First-principles data

Q: What does RPBE//r2SCAN+rVV10 give for the reaction OH(surface) + 1/2 Cl2(g) → Cl(surface) + 1/2 O2(g) + 1/2 H2(g) on GaN(10-10):OH,H (one OH per top Ga, one H per top N) with 2.0 OH nm⁻² → Cl (surface unit cell of 0.99 nm²) (remark: not checked against measurements)?
A: The mean differential reaction energy over the range from zero to this coverage is 1.02 eV.

Task: estimate the DFT-r2SCAN result for one chlorine atom introduced into the amorphous Ru<sub>70</sub>Ta<sub>30</sub> structure (in one cell, at the highest saddle of the easiest endless path, with nearby atoms Ru 2.22, Ta 2.30, Ta 2.42, Ru 2.44, Ru 2.61, Ta 2.77, Ta 2.79 Å away) (remark: a learned potential made the glass).
Answer: Bader charge on Cl -0.86 e, rough estimate of the partial volume of chlorine 17.6 Å^3 and largest displacement of any host atom (here Ta) 0.87 Å

Q: What does r2SCAN-D4//ωB97X-D3(BJ) give for the gas-phase dissociative electron attachment e⁻ + Co(vtms)(CO)2(NO) → Co(vtms)(CO)2 + NO⁻ (vtms: vinyltrimethylsilane) (remark: not checked against measurements)?
A: The thermodynamic threshold (T = 0 K) is 1.74 eV.

Q: What does optB88-vdW//rev-vdW-DF2 give for SiH<sub>2</sub>I<sub>2</sub>(ads) → SiHI<sub>2</sub>(ads) + H(ads) on Si-terminated RhSi(011), MnP structure with axes b < a < c, at an F precoverage of 10.1 nm⁻² (1.58 nm² surface supercell) (remark: the same calculation in rev-vdW-DF2 missed its lab check on clean surfaces' barriers; the layer has a lower arrangement that the search missed; the barrier may be too high, as the path starts above the reactants' lowest state; the surface itself rearranges; counts from the reactant's rearranged layer; the top may be too high, as its layer is in a higher form than the reactant's; may include a further rebuilding of the surface; the clean surface's value is doubtful)?
A: The change in transition-state energy from the clean surface, with both energies relative to the gas is 1.40 eV.